First-principles data

With r2SCAN with spin–orbit coupling, we obtain for SrCuMnS3 (P21/m) an orbital magnetic moment of copper with spins along [1 0 0.35] of 0.017 Bohr magnetons, an orbital magnetic moment of manganese with spins along [1 0 0.35] of -0.005 Bohr magnetons and a Mn orbital moment for magnetization along the b axis of 0.005 Bohr magnetons.

Calculations on SrScHfPt2 (I-4m2) with r2SCAN yield an EFG Vzz (Hf) of 18.1 ×10²¹ V/m², a Hf NQCC (absolute value) of 1475 MHz and a highest ν_NQR(Hf) of 316 MHz.

With HSE06 with spin–orbit coupling, we obtain for RuSe2 (Pa-3) a number density of carriers of each sign without doping at 900 K of 1.3e+17 per cm³.

Calculations on HgSnAs2 (I-42d) with r2SCAN+rVV10 yield an EFG Vzz (Hg) of 3.44 ×10²¹ V/m², a Hg quadrupolar asymmetry parameter ηQ of 0.00, a Hg NQCC (absolute value) of 32.2 MHz, a highest ν_NQR(Hg) of 16.1 MHz and an EFG Vzz (Sn) of -0.14 ×10²¹ V/m².